Simulation summary

Compound, Case, Theory, Remark, Result
hydroxylated (001) face of monoclinic-phase HfO2 bearing 7.6 bridging OH groups per square nanometer, "surface O atom (bonded to 2 Hf, and to Cl of the adsorbate; level with the adsorbate-free surface's top heavy atom) beside reacted ClF3 (split into ClF2 (on Hf and O) and F (on Hf)), 0.95 nm⁻² coverage", r2SCAN ΔSCF on r2SCAN+rVV10 geometries, "its lab check passed, but had no case like this; other products may be lower; less sure, as electrons probably drifted into a level that the hole pulls down", BE(O 1s) relative to E_vac of the surface prior to adsorption (single-line experimental calibration) 538.83 eV; binding energy offset of the oxygen 1s photoemission peak from the substrate's own peak 3.53 eV; final-state contribution to the O 1s core-level shift relative to the substrate peak 0.66 eV
α-cristobalite SiO2(101) surface with 4.9 single silanol groups per nm², "surface O atom (bonded to H and Si, and to Mn of the adsorbate; 0.1 Å above the adsorbate-free surface's top heavy atom) beside the adsorbed product of the step O-H* + MnCp2 → O-Mn(C5H5)* + CpH, 0.61 nm⁻² coverage", HSE06 ΔSCF on r2SCAN+rVV10 geometries, "its lab check passed, but had no case like this; the product may have lower forms", BE(O 1s) relative to E_vac of the surface prior to adsorption (single-line experimental calibration) 539.24 eV; binding energy offset of the oxygen 1s photoemission peak from the substrate's own peak 1.29 eV
hydroxylated wurtzite ZnO(0001) with a bridging OH density of 5.6 × 10¹⁴ cm⁻², "surface O atom (bonded to H and Zn, and to Si of the adsorbate; donating an H bond to O; 0.6 Å above the adsorbate-free surface's top heavy atom) beside intact adsorbed SiF4, 0.92 nm⁻² coverage", HSE06 ΔSCF on r2SCAN+rVV10 geometries, "its lab check passed, but had no case like this; the slab has an unscreened polarization field; the slab's own field lowers the top's lines by roughly 0.2 eV against the substrate's; a bond of the surface opens", BE(O 1s) relative to E_vac of the surface prior to adsorption (single-line experimental calibration) 535.50 eV; binding energy offset of the oxygen 1s photoemission peak from the substrate's own peak 2.39 eV
hydroxylated α-Al2O3(0001) surface with 15.3 bridging OH groups per nm², "surface O atom (bonded to 2 Al, and to Ti of the adsorbate; level with the adsorbate-free surface's top heavy atom; one of 2 alike) beside the adsorbed product of the step O-H* + O-TiCl3* → (O)2TiCl2* + HCl (earlier: TiCl4 binds at O-H and loses Cl as HCl), 0.73 nm⁻² coverage", PBEsol ΔSCF on r2SCAN+rVV10 geometries, "its lab check passed, but had no case like this; the product may have lower forms", BE(O 1s) relative to E_vac of the surface prior to adsorption (single-line experimental calibration) 534.43 eV; binding energy offset of the oxygen 1s photoemission peak from the substrate's own peak 0.08 eV
(0001)-oriented hexagonal La2O3 with a hydroxylated surface carrying 10.0 OH sites per nm², "O atom (bonded to H and C, and to La of the surface; donating an H bond to O) of intact adsorbed MeOH, 0.83 nm⁻² coverage", PBEsol ΔSCF on r2SCAN+rVV10 geometries, "its lab check passed, but had no case like this; one of several forms of this termination; the surface is metastable, as it has a lower form; a bond of the surface opens; a little less sure, as it converged slowly", BE(O 1s) relative to E_vac of the surface prior to adsorption (single-line experimental calibration) 536.39 eV
bare β-Si3N4(0001), "O atom (bonded to C, and to Si of the surface; one of 2 alike) of intact adsorbed Mo(CO)6, coverage 0.67 per nm²", PBEsol ΔSCF on r2SCAN+rVV10 geometries, "its lab check passed, but had no case like this; the surface is metastable, as it has a lower form; at best metastable, as a reacted form is lower", BE(O 1s) relative to E_vac of the surface prior to adsorption (single-line experimental calibration) 538.12 eV
bare Cu(110), "O atom (in C6H5CoO; bonded to C) of the adsorbed product of the step CoCp(CO)2 → Co(C5H5)(CO)* + CO*, coverage 0.93 per nm²", PBEsol ΔSCF on r2SCAN+rVV10 geometries, "its lab check passed, but had no case like this; the product may have lower forms", "O 1s core-level binding energy (CLBE, Fermi-level reference, aligned to one measured peak) 531.29 eV"
bare Pt(111) surface, "O atom (in CO; bonded to C) of reacted Mo(CO)6 (split into C5MoO5 (on Pt) and CO (on Pt)), 0.94 nm⁻² coverage", RPBE ΔSCF on r2SCAN+rVV10 geometries, "its lab check passed, but had no case like this; other products may be lower", "O 1s core-level binding energy (CLBE, Fermi-level reference, aligned to one measured peak) 532.50 eV"